brownmillerite Sr2In2O5 in Ima2, +1.6% uniaxial strain along [100] | PBEsol | theoretical band gap: 0.91 eV
ReS3SeTi in No. 156 | PBE+D3(BJ) | volumetric mass density: 6.272 g/cm3 | avg. NN distance r_NN: 2.425 Å | length of lattice vector a: 3.281 Å | lattice parameter c: 11.62 Å | average nearest-neighbor distance at the 6-coordinate Re site: 2.457 Å